Calculated properties

- gallium mononitride, Mn_Ga defect, ground-state structure at each charge state q: HSE06 (remark: not checked against measurements) lowest principal value of the elastic dipole (positive if it expands the crystal) (charge 0) -2.1 eV, middle principal value of the elastic dipole (positive if it expands the crystal) (charge 0) 3.3 eV, highest principal value of the elastic dipole (positive if it expands the crystal) (charge 0) 4.1 eV
- elemental silicon, nearest-neighbor C_i–N_Si pair, ground-state structure at each charge state q: DD-r2SCAN lowest principal value of the elastic dipole (positive if it expands the crystal) (charge 0) -23.9 eV, middle principal value of the elastic dipole (positive if it expands the crystal) (charge 0) -12.2 eV, highest principal value of the elastic dipole (positive if it expands the crystal) (charge 0) -1.4 eV
- zincblende SiGe, nearest-neighbor H_i–Va_Si pair, ordered alloy, lowest-energy configuration for each charge state: HSE06 (remark: not checked against measurements) lowest principal value of the elastic dipole (positive if it expands the crystal) (charge 0) -13.9 eV, middle principal value of the elastic dipole (positive if it expands the crystal) (charge 0) -1.0 eV, highest principal value of the elastic dipole (positive if it expands the crystal) (charge 0) 4.3 eV
- 4H-carborundum [P63mc, hexagonal], nearest-neighbor P_Si–B_Si pair, ground-state structure at each charge state q: r2SCAN (remark: not checked against measurements) lowest principal value of the elastic dipole (positive if it expands the crystal) (charge 0) -13.1 eV, middle principal value of the elastic dipole (positive if it expands the crystal) (charge 0) -12.7 eV, highest principal value of the elastic dipole (positive if it expands the crystal) (charge 0) -11.9 eV
- aluminium nitride, nearest-neighbor Va_Al–Mg_Al pair, ground-state structure at each charge state q: r2SCAN (remark: the spin is unsure; not checked against measurements) lowest principal value of the elastic dipole (positive if it expands the crystal) (charge -1, Fermi level at the valence band top) 3.6 eV, middle principal value of the elastic dipole (positive if it expands the crystal) (charge -1, Fermi level at the valence band top) 15.6 eV, highest principal value of the elastic dipole (positive if it expands the crystal) (charge -1, Fermi level at the valence band top) 15.9 eV
- baddeleyite (zirconium(IV) oxide), Si_Zr defect, ground-state structure at each charge state q: DD-r2SCAN (remark: the supercell may bias an open shell's anisotropy; not checked against measurements) lowest principal value of the elastic dipole (positive if it expands the crystal) (charge +1, Fermi level at the valence band top) -13.3 eV, middle principal value of the elastic dipole (positive if it expands the crystal) (charge +1, Fermi level at the valence band top) 8.6 eV, highest principal value of the elastic dipole (positive if it expands the crystal) (charge +1, Fermi level at the valence band top) 17.9 eV
- InGaZnO4 [P2/m], Y on Ga's site, with its cations ordered, in its lowest form at each charge: HSE06 (remark: not checked against measurements) lowest principal value of the elastic dipole (positive if it expands the crystal) (charge 0) 11.8 eV, middle principal value of the elastic dipole (positive if it expands the crystal) (charge 0) 14.6 eV, highest principal value of the elastic dipole (positive if it expands the crystal) (charge 0) 16.0 eV
- HfO2 [Pca21], F on O's site next to interstitial H, in its lowest form at each charge: HSE06 (remark: not checked against measurements) lowest principal value of the elastic dipole (positive if it expands the crystal) (charge -2, Fermi level at the valence band top) 1.7 eV, middle principal value of the elastic dipole (positive if it expands the crystal) (charge -2, Fermi level at the valence band top) 9.7 eV, highest principal value of the elastic dipole (positive if it expands the crystal) (charge -2, Fermi level at the valence band top) 19.0 eV
- beta-trisilicon tetranitride, P_Si defect, ground-state structure at each charge state q: HSE06 (remark: not checked against measurements) lowest principal value of the elastic dipole (positive if it expands the crystal) (charge +1, Fermi level at the valence band top) -6.5 eV, middle principal value of the elastic dipole (positive if it expands the crystal) (charge +1, Fermi level at the valence band top) -5.1 eV, highest principal value of the elastic dipole (positive if it expands the crystal) (charge +1, Fermi level at the valence band top) -3.6 eV
- HfZrO4 [Pc], interstitial B, an ordered alloy, in the lowest form on its migration path: HSE06 (remark: a rival form or path lies close; not checked against measurements) lowest principal value of the elastic dipole (positive if it expands the crystal) (charge -1, Fermi level at the valence band top) -1.4 eV, middle principal value of the elastic dipole (positive if it expands the crystal) (charge -1, Fermi level at the valence band top) 10.8 eV, highest principal value of the elastic dipole (positive if it expands the crystal) (charge -1, Fermi level at the valence band top) 19.0 eV
- sapphire (aluminum(III) oxide), P_i defect, at the lowest point of the migration energy curve: PBEsol (remark: a rival form or path lies close; not checked against measurements) lowest principal value of the elastic dipole (positive if it expands the crystal) (charge -1, Fermi level at the valence band top) 15.1 eV, middle principal value of the elastic dipole (positive if it expands the crystal) (charge -1, Fermi level at the valence band top) 42.6 eV, highest principal value of the elastic dipole (positive if it expands the crystal) (charge -1, Fermi level at the valence band top) 51.3 eV
- CuAu-I ordered InGaAs2 [P-4m2], Si on In's site next to interstitial H, an ordered alloy, in its lowest form at each charge: DD-r2SCAN (remark: the pair may not be bound; not checked against measurements) lowest principal value of the elastic dipole (positive if it expands the crystal) (charge +2, Fermi level at the valence band top) -3.9 eV, middle principal value of the elastic dipole (positive if it expands the crystal) (charge +2, Fermi level at the valence band top) 1.6 eV, highest principal value of the elastic dipole (positive if it expands the crystal) (charge +2, Fermi level at the valence band top) 6.0 eV